r²SCAN run on PaCoGe (space group P63mc) finished: density = 11.26 g/cm³, cohesive energy = 5.53 eV/atom
r2SCAN+U run on Bi1 Lu3 Mo2 O12 (space group P-1) finished: density = 8.14 g/cm³, energy above competing phases = -16 meV/atom
r²SCAN run on B2 C2 Ca1 (space group I4/mcm) finished: density = 2.70 g/cm³, energy above competing phases = -71 meV/atom, cohesive energy = 6.37 eV/atom
PBEsol run on Cd3 La1 Pd2 (space group P6/mmm) finished: density = 9.14 g/cm³, energy above competing phases = 46 meV/atom, states at Fermi level = 0.74 per eV per atom
r²SCAN run on Fe6 In1 La1 Pt2 Sb24 (space group R-3) finished: density = 8.30 g/cm³, energy above competing phases = 44 meV/atom, cohesive energy = 3.30 eV/atom
r²SCAN run on Cd1 Ga4 N4 O1 (space group P3m1), spin polarisation off finished: density = 6.33 g/cm³, cohesive energy = 4.15 eV/atom
r²SCAN run on Re6RuOs (space group P-6m2) finished: density = 20.22 g/cm³, states at Fermi level = 0.756 per eV per atom
r2SCAN+rVV10 run on Sb8O8BrCl3F4 (space group P1) finished: density = 4.91 g/cm³